Calculated properties

Compound  Symmetry  Theory  Result
CaAuSi  C2/m, No. 12  r2SCAN meta-GGA  number of electrons in occupied 5d states per Au atom 9.7; occupied Au 5d band center relative to the Fermi level -5.09 eV; number of electrons in occupied 3p states per Si atom 3.4; occupied Si 3p band center relative to the Fermi level -3.14 eV
LaMg2Cu2Ge2  R-3m  r2SCAN meta-GGA  number of electrons in occupied 5d states per La atom 2.3; occupied La 5d band center relative to the Fermi level -2.46 eV; number of electrons in occupied 4f states per La atom 0.2; occupied La 4f band center relative to the Fermi level -1.92 eV; number of electrons in occupied 3d states per Cu atom 9.8; occupied Cu 3d band center relative to the Fermi level -3.50 eV
TiVMoRh  P4mm, No. 99  r2SCAN meta-GGA  number of electrons in occupied 4d states per Rh atom 8.3; occupied Rh 4d band center relative to the Fermi level -3.42 eV
Y₂RuCu₃Ga₄  P4̄m2, No. 115  r2SCAN meta-GGA  number of electrons in occupied 4d states per Y atom 2.0; occupied Y 4d band center relative to the Fermi level -2.48 eV; number of electrons in occupied 4d states per Ru atom 7.5; occupied Ru 4d band center relative to the Fermi level -2.02 eV; number of electrons in occupied 3d states per Cu atom 9.7; occupied Cu 3d band center relative to the Fermi level -3.54 eV
UIrSi3  I4mm  r2SCAN meta-GGA  number of electrons in occupied 6d states per U atom 2.7; occupied U 6d band center relative to the Fermi level -3.98 eV; number of electrons in occupied 5f states per U atom 3.1; occupied U 5f band center relative to the Fermi level -0.60 eV; number of electrons in occupied 5d states per Ir atom 8.0; occupied Ir 5d band center relative to the Fermi level -4.09 eV
Ba₆IrTe₂I₃  C2/m, No. 12  r²SCAN+rVV10  number of electrons in occupied 5p states per Te atom 5.4; occupied Te 5p band center relative to the Fermi level -3.43 eV; number of electrons in occupied 5p states per I atom 5.7; occupied I 5p band center relative to the Fermi level -5.28 eV
Rb5PdAs2  P63/mmc  r²SCAN+rVV10  number of electrons in occupied 4p states per As atom 4.5; occupied As 4p band center relative to the Fermi level -1.36 eV
Zn₂VO(PO₄)₂  I4cm, No. 108  r²SCAN+U  number of electrons in occupied 2p states per O atom 5.1; occupied O 2p band centre relative to the VBM -4.02 eV
Ce₂Al₃Ge₄  Cmce, No. 64  r2SCAN meta-GGA  number of electrons in occupied 4s states per Ge atom 1.3; occupied Ge 4s band center relative to the Fermi level -8.76 eV; number of electrons in occupied 4p states per Ge atom 2.8; occupied Ge 4p band center relative to the Fermi level -3.23 eV
Rb₃IrO₄  I4/mmm, No. 139  r2SCAN meta-GGA  number of electrons in occupied 4p states per Rb atom 6.0; occupied Rb 4p band centre relative to the VBM -10.45 eV; number of electrons in occupied 5d states per Ir atom 6.4; occupied Ir 5d band centre relative to the VBM -4.18 eV; number of electrons in occupied 2p states per O atom 5.0; occupied O 2p band centre relative to the VBM -2.81 eV
YMgIn  P6̄2m, No. 189  r2SCAN meta-GGA  number of electrons in occupied 4d states per Y atom 2.1; occupied Y 4d band center relative to the Fermi level -1.82 eV; number of electrons in occupied 5s states per In atom 1.3; occupied In 5s band center relative to the Fermi level -6.03 eV; number of electrons in occupied 5p states per In atom 3.2; occupied In 5p band center relative to the Fermi level -2.00 eV
La₆Ni₂Pd  Immm, No. 71  r2SCAN meta-GGA  number of electrons in occupied 5d states per La atom 2.3; occupied La 5d band center relative to the Fermi level -1.51 eV; number of electrons in occupied 4f states per La atom 0.2; occupied La 4f band center relative to the Fermi level -1.43 eV; number of electrons in occupied 3d states per Ni atom 8.8; occupied Ni 3d band center relative to the Fermi level -2.11 eV
MgAu4Al  C2/m  r2SCAN meta-GGA  number of electrons in occupied 5d states per Au atom 9.7; occupied Au 5d band center relative to the Fermi level -4.94 eV; number of electrons in occupied 3p states per Al atom 2.6; occupied Al 3p band center relative to the Fermi level -4.61 eV
C30H26I2N6Pd  P-1  r²SCAN+rVV10  number of electrons in occupied 2p states per N atom 2.7; occupied N 2p band centre relative to the VBM -5.95 eV; number of electrons in occupied 1s states per H atom 0.7; occupied H 1s band centre relative to the VBM -6.11 eV; number of electrons in occupied 4d states per Pd atom 9.0; occupied Pd 4d band centre relative to the VBM -1.64 eV
Dy₃Ni₆Ga₂  Im3̄m, No. 229  r2SCAN meta-GGA  number of electrons in occupied 5d states per Dy atom 2.3; occupied Dy 5d band center relative to the Fermi level -2.51 eV; number of electrons in occupied 3d states per Ni atom 8.9; occupied Ni 3d band center relative to the Fermi level -2.03 eV; number of electrons in occupied 4s states per Ga atom 1.2; occupied Ga 4s band center relative to the Fermi level -7.37 eV
Cu₂Au₃Al  Cmmm, No. 65  r2SCAN meta-GGA  number of electrons in occupied 3d states per Cu atom 9.8; occupied Cu 3d band center relative to the Fermi level -2.61 eV; number of electrons in occupied 5d states per Au atom 9.7; occupied Au 5d band center relative to the Fermi level -5.27 eV; number of electrons in occupied 3p states per Al atom 2.6; occupied Al 3p band center relative to the Fermi level -4.74 eV